First-principles data

Within r²SCAN, cubic CoAl (Pm3̄m) (constant hydrostatic P = 8 GPa, tension ∥ [111], other σij relaxed, σ and ε referenced to the state under P alone) (remark: run without spin, though a magnetic state lies lower at the highest stress) is found to have a strain enthalpy at 15% tensile strain of 210.8 meV/atom, a strain enthalpy at 17.5% tensile strain of 267.3 meV/atom, a strain enthalpy at 20% tensile strain of 325.7 meV/atom, a strain enthalpy at 22.5% tensile strain of 385.0 meV/atom, a strain enthalpy at 25% tensile strain of 444.5 meV/atom and a strain enthalpy at 27.5% tensile strain of 503.7 meV/atom.

cubic Ru (Fm3̄m) (constant hydrostatic P = 4 GPa, tension ∥ [111], other σij relaxed, σ and ε referenced to the state under P alone) was studied in r²SCAN (remark: past the first instability in r2SCAN), where its strain enthalpy at 5% tensile strain equals 59.3 meV/atom, its strain enthalpy at 7.5% tensile strain equals 125.9 meV/atom, its strain enthalpy at 10% tensile strain equals 210.1 meV/atom, its strain enthalpy at 12.5% tensile strain equals 306.8 meV/atom, its strain enthalpy at 15% tensile strain equals 411.6 meV/atom and its strain enthalpy at 17.5% tensile strain equals 520.4 meV/atom.